Relaxed structures from a DFT study of an adatom of Ag on free-standing monolayer 1T-HfS2

They can include metastable forms and reference structures, such as a clean host or a free molecule. Learned potentials proposed many of the starting structures, and made any amorphous part.

A slab (AgHf36S72, charge +2, net moment 1 μB), relaxed in r2SCAN+rVV10:
109
Lattice="21.7999 0 0 -10.8999 18.8793 0 0 0 19" pbc="T T F"
S 1.839 1.062 7.301
S 5.47 1.067 7.35
S 16.33 1.067 7.349
S 19.962 1.062 7.3
S 0 4.187 7.343
S 3.658 4.205 7.35
S 18.142 4.205 7.349
S -1.823 7.341 7.349
S 1.823 7.341 7.35
S 0 10.488 7.347
S -5.455 13.631 7.35
S -1.818 13.637 7.347
S 1.818 13.636 7.347
S 5.454 13.631 7.349
S 9.088 13.61 7.349
S 12.712 13.61 7.349
S -7.274 16.787 7.343
S -3.632 16.789 7.35
S 3.631 16.789 7.349
S 7.275 16.787 7.342
S 10.9 16.757 7.3
S 9.088 1.06 7.37
S 12.712 1.06 7.369
S 7.275 4.201 7.379
S 10.9 4.201 7.386
S 14.524 4.201 7.379
S 5.461 7.341 7.37
S 9.087 7.34 7.386
S 12.712 7.34 7.386
S 16.339 7.342 7.369
S -3.64 10.486 7.355
S 3.64 10.485 7.355
S 7.273 10.48 7.369
S 10.9 10.479 7.379
S 14.527 10.48 7.369
S 0 16.79 7.355
Hf -0.001 0 8.604
Hf 3.676 0.015 8.748
Hf 18.123 0.015 8.747
Hf 1.85 3.177 8.749
Hf 19.949 3.178 8.748
Hf 9.074 15.688 8.748
Hf 12.726 15.688 8.748
Hf 7.284 -0.001 8.798
Hf 10.9 0 8.803
Hf 14.515 -0.001 8.797
Hf 5.471 3.159 8.813
Hf 9.09 3.15 8.823
Hf 12.71 3.151 8.822
Hf 16.328 3.16 8.812
Hf -3.641 6.31 8.797
Hf 0 6.306 8.776
Hf 3.64 6.31 8.798
Hf 7.272 6.298 8.823
Hf 10.9 6.294 8.832
Hf 14.527 6.298 8.822
Hf -5.45 9.44 8.803
Hf -1.815 9.445 8.784
Hf 1.816 9.445 8.784
Hf 5.45 9.44 8.803
Hf 9.082 9.433 8.823
Hf 12.717 9.433 8.823
Hf -7.255 12.572 8.797
Hf -3.628 12.586 8.784
Hf 0 12.587 8.783
Hf 3.629 12.586 8.784
Hf 7.256 12.573 8.797
Hf 10.9 12.562 8.813
Hf -5.44 15.728 8.776
Hf -1.813 15.73 8.785
Hf 1.813 15.73 8.784
Hf 5.44 15.728 8.775
S 0 2.098 10.189
S 3.616 2.088 10.212
S 7.263 2.091 10.248
S 14.538 2.091 10.247
S 18.184 2.088 10.211
S -1.813 5.234 10.214
S 1.813 5.234 10.214
S 5.442 5.245 10.248
S 16.358 5.245 10.247
S -3.626 8.393 10.234
S 0 8.386 10.221
S 3.626 8.394 10.235
S -5.445 11.543 10.235
S -1.815 11.539 10.223
S 1.815 11.539 10.223
S 5.445 11.544 10.235
S 9.079 11.545 10.247
S 12.721 11.545 10.247
S -7.275 14.693 10.214
S -3.638 14.687 10.221
S 0 14.683 10.223
S 3.638 14.688 10.221
S 7.275 14.694 10.213
S 10.9 14.705 10.211
S -9.084 17.831 10.189
S -5.461 17.834 10.214
S -1.819 17.824 10.235
S 1.819 17.824 10.235
S 5.462 17.833 10.213
S 9.083 17.831 10.188
S 10.9 2.09 10.255
S 9.081 5.243 10.264
S 12.72 5.243 10.263
S 7.26 8.396 10.255
S 10.9 8.395 10.264
S 14.54 8.396 10.254
Ag -0.001 0 11.7

A slab (AgHf36S72, charge +1), relaxed in r2SCAN+rVV10:
109
Lattice="21.7999 0 0 -10.8999 18.8793 0 0 0 19" pbc="T T F"
S 1.838 1.061 7.311
S 19.959 1.061 7.318
S 10.898 16.754 7.319
S 5.471 1.066 7.359
S 9.091 1.059 7.383
S 12.715 1.059 7.389
S 16.33 1.065 7.372
S -0.001 4.188 7.356
S 3.659 4.207 7.36
S 7.277 4.202 7.392
S 10.902 4.202 7.403
S 14.526 4.201 7.398
S 18.14 4.205 7.367
S -1.823 7.342 7.366
S 1.823 7.343 7.365
S 5.462 7.344 7.386
S 9.089 7.342 7.405
S 12.713 7.341 7.406
S 16.338 7.341 7.387
S -3.639 10.485 7.373
S 0.001 10.489 7.368
S 3.641 10.488 7.378
S 7.274 10.483 7.394
S 10.9 10.48 7.402
S 14.526 10.48 7.389
S -5.454 13.629 7.367
S -1.816 13.635 7.367
S 1.82 13.636 7.373
S 5.455 13.631 7.378
S 9.087 13.609 7.376
S 12.711 13.607 7.37
S -7.275 16.784 7.357
S -3.629 16.786 7.364
S 0.003 16.788 7.375
S 3.633 16.787 7.376
S 7.274 16.785 7.37
Hf 0 -0.001 8.612
Hf 3.679 0.014 8.759
Hf 7.286 -0.002 8.807
Hf 10.9 0.001 8.82
Hf 14.514 -0.001 8.821
Hf 18.121 0.014 8.772
Hf 1.852 3.179 8.758
Hf 5.472 3.159 8.823
Hf 9.09 3.15 8.835
Hf 12.71 3.151 8.84
Hf 16.328 3.16 8.833
Hf 19.949 3.179 8.765
Hf -3.64 6.311 8.813
Hf 0.001 6.307 8.79
Hf 3.641 6.31 8.81
Hf 7.273 6.297 8.837
Hf 10.9 6.294 8.849
Hf 14.527 6.298 8.84
Hf -5.449 9.44 8.82
Hf -1.815 9.446 8.802
Hf 1.817 9.445 8.803
Hf 5.45 9.439 8.823
Hf 9.083 9.433 8.844
Hf 12.718 9.432 8.842
Hf -7.254 12.571 8.816
Hf -3.627 12.585 8.801
Hf 0.001 12.587 8.805
Hf 3.629 12.585 8.811
Hf 7.256 12.571 8.825
Hf 10.901 12.56 8.838
Hf -5.438 15.726 8.79
Hf -1.812 15.73 8.802
Hf 1.813 15.73 8.809
Hf 5.439 15.727 8.805
Hf 9.073 15.685 8.774
Hf 12.728 15.685 8.766
S 0.002 2.103 10.199
S 3.617 2.088 10.22
S 18.186 2.091 10.23
S -1.812 5.235 10.228
S 1.814 5.233 10.225
S 0 8.385 10.237
S -1.816 11.538 10.242
S 1.814 11.537 10.245
S -7.272 14.693 10.23
S -3.638 14.688 10.236
S -0.002 14.683 10.244
S 3.637 14.687 10.247
S 7.276 14.693 10.241
S 10.904 14.706 10.233
S -9.078 17.831 10.2
S -5.46 17.835 10.224
S -1.82 17.825 10.249
S 5.461 17.835 10.239
S 9.084 17.832 10.207
S 7.262 2.09 10.257
S 10.899 2.091 10.269
S 14.537 2.093 10.267
S 5.441 5.243 10.259
S 9.08 5.242 10.278
S 12.72 5.243 10.281
S 16.36 5.246 10.265
S -3.626 8.393 10.251
S 3.626 8.39 10.252
S 7.26 8.392 10.273
S 10.901 8.393 10.283
S 14.542 8.395 10.272
S -5.444 11.543 10.252
S 5.445 11.541 10.259
S 9.081 11.544 10.272
S 12.723 11.545 10.268
S 1.817 17.826 10.256
Ag 0.006 0.005 11.689

A slab (AgHf36S72, charge +1), relaxed in r2SCAN+rVV10:
109
Lattice="21.7999 0 0 -10.8999 18.8793 0 0 0 19" pbc="T T F"
S 19.985 1.049 7.393
S 1.821 1.057 7.372
S 5.454 1.054 7.378
S 9.085 1.054 7.377
S 12.716 1.054 7.378
S 16.349 1.056 7.371
S 0.009 4.196 7.37
S 3.656 4.209 7.369
S 7.272 4.201 7.383
S 10.898 4.201 7.383
S 14.514 4.209 7.37
S 18.161 4.195 7.37
S -1.815 7.341 7.376
S 1.824 7.343 7.378
S 5.457 7.345 7.385
S 9.085 7.344 7.39
S 12.713 7.345 7.385
S 16.346 7.344 7.379
S -3.633 10.489 7.374
S 0.002 10.489 7.374
S 3.639 10.488 7.379
S 7.27 10.485 7.387
S 10.9 10.485 7.387
S 14.531 10.488 7.38
S -5.45 13.636 7.375
S -1.815 13.636 7.373
S 1.82 13.636 7.374
S 5.455 13.631 7.381
S 9.085 13.611 7.373
S 12.715 13.631 7.381
S -7.268 16.784 7.378
S -3.632 16.783 7.374
S 0.002 16.783 7.373
S 3.638 16.784 7.377
S 7.273 16.776 7.372
S 10.896 16.776 7.373
Hf 14.514 -0.002 8.812
Hf 5.475 3.148 8.825
Hf 9.085 3.15 8.818
Hf 12.695 3.149 8.825
Hf -1.814 3.185 8.766
Hf 1.876 3.181 8.779
Hf 16.294 3.18 8.777
Hf -3.639 6.313 8.811
Hf 0.008 6.314 8.811
Hf 3.647 6.314 8.826
Hf 7.273 6.297 8.828
Hf 10.897 6.297 8.829
Hf 14.523 6.314 8.827
Hf -5.448 9.448 8.811
Hf -1.815 9.448 8.807
Hf 1.818 9.448 8.81
Hf 5.453 9.439 8.821
Hf 9.085 9.435 8.831
Hf 12.717 9.439 8.821
Hf -7.258 12.584 8.812
Hf -3.629 12.589 8.81
Hf 0 12.589 8.81
Hf 3.628 12.584 8.811
Hf 7.256 12.566 8.829
Hf 10.913 12.566 8.83
Hf -9.068 15.717 8.814
Hf -5.442 15.73 8.809
Hf -1.815 15.731 8.81
Hf 1.812 15.731 8.808
Hf 5.438 15.719 8.813
Hf 9.085 15.664 8.782
Hf -10.866 18.86 8.766
Hf -7.245 18.877 8.812
Hf -3.626 18.876 8.809
Hf -0.005 18.877 8.809
Hf 7.236 18.86 8.767
S 3.634 2.103 10.243
S 14.536 2.103 10.243
S -1.815 5.234 10.241
S 1.821 5.243 10.243
S 16.349 5.242 10.243
S -3.63 8.391 10.249
S 0 8.391 10.249
S -1.815 11.538 10.248
S 1.816 11.539 10.25
S -3.632 14.686 10.248
S 0.002 14.686 10.248
S 7.272 14.684 10.246
S 10.898 14.684 10.246
S -9.091 17.837 10.243
S -5.449 17.831 10.249
S -1.815 17.83 10.248
S 1.819 17.831 10.249
S 5.461 17.838 10.243
S 0.038 2.12 10.25
S 7.271 2.093 10.256
S 10.898 2.093 10.256
S 18.132 2.12 10.25
S 5.452 5.245 10.258
S 9.085 5.242 10.262
S 12.718 5.245 10.259
S 3.631 8.397 10.258
S 7.266 8.392 10.264
S 10.904 8.392 10.264
S 14.538 8.397 10.259
S -5.446 11.54 10.251
S 5.445 11.538 10.26
S 9.085 11.538 10.262
S 12.725 11.538 10.26
S -7.264 14.687 10.251
S 3.634 14.687 10.25
S 9.085 17.79 10.252
Ag 19.982 1.051 11.631

A slab (AgHf36S72, net moment 1 μB), relaxed in r2SCAN+rVV10:
109
Lattice="21.7999 0 0 -10.8999 18.8793 0 0 0 19" pbc="T T F"
S 16.329 1.065 7.335
S 20.007 1.06 7.321
S 7.272 16.752 7.336
S 1.84 1.067 7.384
S 5.455 1.059 7.398
S 9.08 1.061 7.405
S 12.698 1.067 7.375
S 0.028 4.204 7.383
S 3.643 4.2 7.414
S 7.269 4.201 7.422
S 10.892 4.202 7.417
S 14.51 4.205 7.386
S 18.166 4.187 7.378
S -1.81 7.341 7.385
S 1.829 7.34 7.397
S 5.457 7.34 7.423
S 9.081 7.34 7.42
S 12.707 7.341 7.409
S 16.345 7.341 7.382
S -3.633 10.487 7.386
S 0.007 10.484 7.39
S 3.643 10.478 7.405
S 7.269 10.477 7.417
S 10.895 10.479 7.409
S 14.528 10.484 7.395
S -5.45 13.635 7.386
S -1.815 13.635 7.379
S 1.822 13.63 7.384
S 5.457 13.608 7.376
S 9.081 13.609 7.387
S 12.714 13.629 7.383
S -7.263 16.786 7.387
S -3.633 16.788 7.391
S -0.001 16.787 7.384
S 3.64 16.784 7.377
S 10.895 16.783 7.38
Hf 18.17 0 8.631
Hf 0.045 0.015 8.783
Hf 7.267 0 8.837
Hf 10.884 -0.001 8.832
Hf 14.489 0.014 8.784
Hf -1.78 3.177 8.782
Hf 1.838 3.157 8.848
Hf 12.698 3.158 8.849
Hf 16.317 3.176 8.789
Hf -3.632 6.303 8.813
Hf 0.008 6.308 8.832
Hf 14.527 6.307 8.836
Hf -5.447 9.443 8.824
Hf -1.816 9.443 8.821
Hf 1.818 9.439 8.837
Hf 12.719 9.439 8.842
Hf -7.261 12.585 8.825
Hf -3.631 12.586 8.822
Hf -0.002 12.584 8.82
Hf 3.626 12.572 8.832
Hf 10.912 12.572 8.837
Hf -9.073 15.728 8.815
Hf -5.445 15.729 8.823
Hf -1.818 15.73 8.82
Hf 1.808 15.727 8.811
Hf 5.442 15.686 8.784
Hf 9.094 15.686 8.791
Hf -7.249 18.877 8.833
Hf 5.457 3.149 8.857
Hf 9.078 3.149 8.857
Hf 3.64 6.296 8.857
Hf 7.267 6.293 8.869
Hf 10.896 6.296 8.861
Hf 5.45 9.433 8.857
Hf 9.085 9.433 8.862
Hf 7.268 12.562 8.85
S -0.015 2.088 10.247
S 14.551 2.086 10.248
S 18.17 2.104 10.222
S 3.64 14.691 10.249
S 7.267 14.704 10.25
S 1.827 17.831 10.248
S 5.443 17.825 10.23
S 9.092 17.828 10.223
S 3.63 2.09 10.283
S 7.268 2.089 10.29
S 10.904 2.09 10.284
S -1.817 5.232 10.257
S 1.809 5.244 10.282
S 5.448 5.242 10.305
S 9.087 5.241 10.301
S 12.727 5.243 10.293
S 16.356 5.234 10.253
S -3.63 8.385 10.259
S -0.006 8.393 10.269
S 3.627 8.395 10.29
S 7.266 8.394 10.301
S 10.909 8.395 10.294
S 14.542 8.393 10.274
S -5.447 11.538 10.267
S -1.816 11.537 10.26
S 1.813 11.542 10.276
S 5.446 11.543 10.284
S 9.088 11.545 10.293
S 12.724 11.542 10.275
S -7.268 14.687 10.26
S -3.632 14.683 10.26
S 0.006 14.687 10.257
S 10.895 14.691 10.254
S -9.093 17.834 10.258
S -5.45 17.823 10.27
S -1.813 17.824 10.275
Ag 7.262 18.877 11.679

A slab (AgHf36S72, net moment 1 μB), relaxed in r2SCAN+rVV10:
109
Lattice="21.7999 0 0 -10.8999 18.8793 0 0 0 19" pbc="T T F"
S 19.984 1.049 7.431
S 1.818 1.055 7.407
S 5.452 1.053 7.4
S 9.084 1.053 7.405
S 12.717 1.052 7.399
S 16.354 1.055 7.406
S 0.007 4.192 7.407
S 3.652 4.206 7.394
S 7.271 4.2 7.409
S 10.897 4.199 7.406
S 14.515 4.207 7.395
S 18.164 4.192 7.402
S -1.815 7.338 7.406
S 1.821 7.341 7.399
S 5.456 7.343 7.408
S 9.084 7.343 7.406
S 12.713 7.344 7.407
S 16.348 7.341 7.398
S -3.632 10.489 7.401
S 0.002 10.488 7.399
S 3.638 10.488 7.405
S 7.269 10.485 7.407
S 10.9 10.485 7.408
S 14.531 10.488 7.403
S -5.45 13.636 7.401
S -1.815 13.636 7.396
S 1.82 13.636 7.402
S 5.454 13.633 7.4
S 9.085 13.614 7.396
S 12.715 13.634 7.4
S -7.269 16.784 7.408
S -3.633 16.783 7.4
S 0.002 16.783 7.402
S 3.639 16.784 7.405
S 7.274 16.781 7.408
S 10.897 16.78 7.404
Hf 3.651 -0.001 8.844
Hf 7.272 -0.002 8.839
Hf 9.083 3.149 8.843
Hf -1.815 3.184 8.811
Hf 1.874 3.18 8.813
Hf 16.293 3.18 8.808
Hf -3.639 6.31 8.842
Hf 0.008 6.31 8.843
Hf 14.522 6.312 8.85
Hf -5.449 9.446 8.836
Hf -1.815 9.446 8.836
Hf 1.818 9.445 8.838
Hf 5.451 9.439 8.843
Hf 12.715 9.439 8.843
Hf -7.261 12.584 8.837
Hf -3.63 12.588 8.837
Hf 0 12.587 8.838
Hf 3.63 12.584 8.839
Hf -9.072 15.72 8.844
Hf -5.445 15.732 8.837
Hf -1.816 15.731 8.838
Hf 1.813 15.73 8.837
Hf 5.439 15.72 8.844
Hf 9.084 15.666 8.811
Hf -10.867 18.861 8.812
Hf -0.004 18.877 8.838
Hf 3.616 18.877 8.844
Hf 7.236 18.861 8.814
Hf 5.472 3.148 8.852
Hf 12.695 3.147 8.851
Hf 3.645 6.311 8.852
Hf 7.269 6.296 8.852
Hf 10.895 6.296 8.851
Hf 9.082 9.436 8.852
Hf 7.256 12.567 8.852
Hf 10.911 12.567 8.851
S 0.048 2.126 10.296
S 3.636 2.102 10.275
S 7.271 2.094 10.287
S 10.896 2.094 10.284
S 14.532 2.104 10.274
S 18.116 2.128 10.293
S -1.817 5.237 10.287
S 1.821 5.245 10.275
S 5.451 5.245 10.292
S 9.084 5.242 10.286
S 12.716 5.245 10.29
S 16.344 5.244 10.271
S -3.632 8.392 10.279
S -0.002 8.393 10.278
S 3.632 8.397 10.287
S 7.264 8.393 10.287
S 10.903 8.392 10.288
S 14.535 8.396 10.282
S -5.448 11.538 10.281
S -1.817 11.537 10.275
S 1.815 11.539 10.283
S 5.444 11.536 10.285
S 9.084 11.536 10.291
S 12.722 11.536 10.284
S -7.265 14.684 10.281
S -3.633 14.684 10.275
S 0.001 14.684 10.277
S 3.631 14.685 10.279
S 7.27 14.68 10.276
S 10.897 14.68 10.274
S -9.09 17.835 10.288
S -5.449 17.828 10.28
S -1.816 17.829 10.283
S 1.816 17.829 10.279
S 5.457 17.835 10.289
S 9.084 17.773 10.294
Ag 19.978 1.048 11.606

A slab (AgHf36S72, net moment 1 μB), relaxed in r2SCAN+rVV10:
109
Lattice="21.7999 0 0 -10.8999 18.8793 0 0 0 19" pbc="T T F"
S 1.824 1.043 7.406
S 19.982 1.044 7.405
S 5.47 1.058 7.396
S 9.089 1.051 7.406
S 12.715 1.052 7.405
S 16.333 1.059 7.391
S 0.003 4.19 7.406
S 3.639 4.193 7.398
S 7.274 4.195 7.406
S 10.902 4.194 7.403
S 14.531 4.196 7.405
S 18.165 4.194 7.396
S -1.815 7.34 7.4
S 1.819 7.34 7.4
S 5.455 7.339 7.402
S 9.087 7.336 7.406
S 12.718 7.336 7.405
S 16.35 7.34 7.403
S -3.632 10.489 7.402
S 0.002 10.488 7.395
S 3.636 10.488 7.399
S 7.272 10.485 7.397
S 10.903 10.467 7.395
S 14.534 10.486 7.399
S -5.451 13.637 7.409
S -1.816 13.635 7.402
S 1.819 13.635 7.399
S 5.456 13.636 7.404
S 9.092 13.633 7.405
S 12.714 13.633 7.409
S -7.266 16.786 7.41
S -3.63 16.784 7.4
S 0.002 16.784 7.403
S 3.634 16.784 7.396
S 7.271 16.786 7.404
S 10.904 16.78 7.435
Hf 0.002 0.036 8.814
Hf 3.693 0.031 8.814
Hf 10.903 0.001 8.842
Hf 14.514 0.001 8.849
Hf 18.112 0.032 8.808
Hf 12.715 3.148 8.85
Hf -1.822 3.162 8.841
Hf 1.825 3.161 8.843
Hf 16.34 3.164 8.849
Hf -3.631 6.297 8.837
Hf 0.002 6.297 8.836
Hf 3.636 6.297 8.836
Hf 7.272 6.291 8.841
Hf 10.903 6.287 8.85
Hf 14.535 6.29 8.841
Hf -5.443 9.435 8.838
Hf -1.813 9.439 8.837
Hf 1.817 9.44 8.836
Hf 5.448 9.436 8.836
Hf 9.077 9.419 8.85
Hf 12.73 9.419 8.85
Hf 10.903 12.52 8.812
Hf -7.254 12.57 8.845
Hf -3.627 12.583 8.838
Hf 0.002 12.584 8.837
Hf 3.631 12.584 8.835
Hf 7.259 12.572 8.842
Hf -9.048 15.713 8.818
Hf -5.429 15.73 8.845
Hf -1.809 15.73 8.838
Hf 1.815 15.73 8.836
Hf 5.435 15.731 8.84
Hf 9.054 15.713 8.813
Hf 7.292 0 8.851
Hf 9.09 3.148 8.85
Hf 5.465 3.164 8.85
S 0.002 2.091 10.288
S 3.643 2.098 10.274
S 7.272 2.098 10.29
S 10.903 2.094 10.285
S 14.535 2.098 10.29
S 18.163 2.097 10.271
S -1.813 5.244 10.277
S 1.818 5.245 10.278
S 5.452 5.249 10.282
S 9.084 5.245 10.285
S 12.722 5.245 10.284
S 16.354 5.248 10.283
S -3.629 8.39 10.282
S 0.003 8.389 10.275
S 3.635 8.391 10.28
S 7.264 8.388 10.282
S 10.903 8.387 10.29
S 14.542 8.387 10.283
S -5.445 11.535 10.28
S -1.814 11.536 10.276
S 1.82 11.536 10.274
S 5.451 11.537 10.277
S 9.089 11.53 10.273
S 12.717 11.529 10.275
S 10.901 14.625 10.297
S -7.268 14.685 10.293
S -3.628 14.681 10.28
S 0.004 14.681 10.282
S 3.636 14.681 10.276
S 7.274 14.686 10.287
S -5.443 17.835 10.276
S -1.808 17.826 10.284
S 1.816 17.826 10.283
S 5.449 17.835 10.27
S -9.032 17.859 10.298
S 9.034 17.859 10.294
Ag 10.9 16.783 11.609

A slab (AgHf36S72, charge +1), relaxed in HSE06:
109
Lattice="21.8967 0 0 -10.9484 18.9631 0 0 0 19" pbc="T T F"
S 1.854 1.07 7.278
S 5.496 1.073 7.341
S 16.402 1.073 7.335
S 20.045 1.07 7.276
S 0.001 4.204 7.331
S 3.677 4.223 7.34
S 18.221 4.223 7.337
S -1.831 7.371 7.337
S 1.832 7.371 7.338
S -3.657 10.531 7.342
S 0 10.533 7.332
S 3.657 10.53 7.34
S -5.48 13.692 7.337
S -1.827 13.697 7.333
S 1.826 13.697 7.33
S 5.48 13.691 7.332
S 9.13 13.668 7.333
S 12.769 13.669 7.335
S 10.949 16.825 7.275
S -7.307 16.862 7.331
S -3.649 16.865 7.339
S -0.001 16.866 7.342
S 3.648 16.864 7.334
S 7.308 16.862 7.326
S 9.127 1.066 7.363
S 12.768 1.066 7.359
S 7.309 4.219 7.375
S 10.947 4.219 7.382
S 14.588 4.22 7.371
S 5.487 7.371 7.361
S 9.128 7.37 7.381
S 12.768 7.371 7.38
S 16.41 7.372 7.36
S 7.307 10.525 7.357
S 10.949 10.523 7.369
S 14.59 10.526 7.359
Hf 0 0 8.566
Hf 3.694 0.016 8.732
Hf 18.203 0.016 8.728
Hf 1.861 3.191 8.731
Hf 20.036 3.191 8.73
Hf 9.115 15.756 8.727
Hf 12.782 15.756 8.728
Hf 7.317 -0.002 8.785
Hf 10.949 0 8.788
Hf 14.58 -0.002 8.78
Hf 5.497 3.174 8.803
Hf 9.131 3.164 8.814
Hf 12.766 3.164 8.811
Hf 16.4 3.174 8.798
Hf -3.657 6.338 8.782
Hf 0 6.333 8.759
Hf 3.657 6.338 8.784
Hf 7.305 6.326 8.813
Hf 10.948 6.321 8.823
Hf 14.591 6.325 8.811
Hf -5.474 9.482 8.787
Hf -1.823 9.487 8.765
Hf 1.824 9.487 8.765
Hf 5.474 9.482 8.785
Hf 9.123 9.474 8.809
Hf 12.774 9.474 8.809
Hf -7.288 12.627 8.781
Hf -3.644 12.641 8.766
Hf 0 12.642 8.762
Hf 3.645 12.641 8.762
Hf 7.288 12.627 8.778
Hf 10.949 12.616 8.796
Hf -5.464 15.797 8.76
Hf -1.821 15.8 8.766
Hf 1.821 15.8 8.763
Hf 5.465 15.797 8.754
S 0 2.092 10.156
S 3.63 2.096 10.192
S 7.294 2.099 10.234
S 10.95 2.097 10.239
S 14.604 2.098 10.229
S 18.266 2.096 10.189
S -1.82 5.254 10.192
S 1.82 5.255 10.194
S 5.465 5.268 10.233
S 12.777 5.266 10.249
S 16.432 5.267 10.229
S -3.641 8.431 10.214
S 0.001 8.423 10.198
S 3.642 8.432 10.214
S 7.291 8.435 10.237
S 10.948 8.433 10.248
S 14.606 8.433 10.237
S -5.468 11.595 10.213
S -1.823 11.59 10.199
S 1.824 11.59 10.197
S 5.469 11.596 10.21
S 9.118 11.598 10.226
S 12.777 11.598 10.228
S 0.001 14.748 10.198
S -7.309 14.759 10.192
S -3.654 14.752 10.199
S 3.655 14.752 10.194
S 7.308 14.76 10.188
S 10.948 14.77 10.187
S -9.136 17.916 10.156
S -5.488 17.912 10.194
S -1.826 17.901 10.216
S 1.828 17.901 10.212
S 5.488 17.912 10.189
S 9.136 17.916 10.154
S 9.12 5.266 10.251
Ag 0 -0.001 11.725

A slab (AgHf36S72, charge +1), relaxed in HSE06:
109
Lattice="21.8967 0 0 -10.9484 18.9631 0 0 0 19" pbc="T T F"
S 1.83 1.071 7.315
S 5.474 1.061 7.32
S 9.123 1.059 7.313
S 12.773 1.061 7.318
S 16.417 1.071 7.313
S 20.072 1.056 7.312
S 0.016 4.213 7.317
S 3.663 4.224 7.322
S 7.298 4.217 7.322
S 10.948 4.218 7.321
S 14.584 4.224 7.321
S 18.231 4.213 7.317
S -1.825 7.37 7.321
S 1.829 7.372 7.323
S 5.475 7.374 7.323
S 9.123 7.375 7.323
S 12.772 7.375 7.324
S 16.417 7.373 7.323
S -3.651 10.533 7.314
S 0 10.533 7.313
S 3.652 10.533 7.316
S 7.3 10.534 7.322
S 10.947 10.534 7.323
S 14.595 10.534 7.318
S -5.476 13.696 7.311
S -1.825 13.695 7.309
S 1.826 13.696 7.31
S 5.479 13.692 7.319
S 9.124 13.679 7.319
S 12.768 13.692 7.32
S 7.309 16.845 7.313
S 10.938 16.845 7.313
S -7.304 16.86 7.316
S -3.651 16.859 7.31
S 0.001 16.859 7.308
S 3.654 16.86 7.314
Hf -1.825 3.197 8.689
Hf 1.88 3.193 8.74
Hf 16.367 3.193 8.738
Hf -5.475 9.489 8.748
Hf -1.825 9.49 8.745
Hf 1.825 9.489 8.747
Hf -7.293 12.639 8.745
Hf -3.648 12.644 8.743
Hf -0.002 12.644 8.742
Hf 3.643 12.639 8.744
Hf 9.123 15.74 8.736
Hf -9.111 15.789 8.749
Hf -5.468 15.8 8.741
Hf -1.825 15.801 8.74
Hf 1.818 15.8 8.739
Hf 5.461 15.789 8.748
Hf -10.917 18.946 8.686
Hf 7.267 18.946 8.686
Hf -7.28 18.96 8.75
Hf -3.644 18.961 8.743
Hf -0.006 18.961 8.741
Hf 3.63 18.96 8.748
Hf 5.496 3.162 8.765
Hf 9.123 3.163 8.751
Hf 12.75 3.163 8.764
Hf -3.656 6.34 8.754
Hf 0.006 6.34 8.754
Hf 3.661 6.341 8.767
Hf 7.303 6.325 8.76
Hf 10.943 6.325 8.76
Hf 14.585 6.341 8.767
Hf 5.476 9.481 8.753
Hf 9.123 9.477 8.76
Hf 12.771 9.481 8.754
Hf 7.288 12.623 8.764
Hf 10.959 12.623 8.765
S 0.011 2.113 10.184
S 3.65 2.108 10.186
S 7.304 2.102 10.188
S 10.943 2.102 10.187
S 14.596 2.108 10.184
S 18.235 2.113 10.183
S -1.825 5.252 10.174
S 1.826 5.268 10.188
S 5.477 5.269 10.193
S 9.123 5.266 10.19
S 12.77 5.269 10.193
S 16.421 5.267 10.187
S -3.648 8.43 10.185
S -0.001 8.43 10.185
S 3.647 8.436 10.191
S 7.297 8.43 10.19
S 10.949 8.43 10.191
S 14.599 8.436 10.192
S -5.472 11.592 10.181
S -1.825 11.59 10.178
S 1.822 11.592 10.18
S 5.467 11.589 10.189
S 9.123 11.587 10.192
S 12.78 11.589 10.19
S 7.299 14.75 10.183
S 10.947 14.75 10.184
S -7.298 14.752 10.181
S -3.649 14.751 10.176
S 0 14.751 10.175
S 3.648 14.752 10.179
S -9.137 17.918 10.17
S -5.474 17.909 10.18
S -1.825 17.908 10.177
S 1.824 17.909 10.178
S 5.487 17.918 10.168
S 9.123 17.897 10.181
Ag 20.07 1.052 11.692
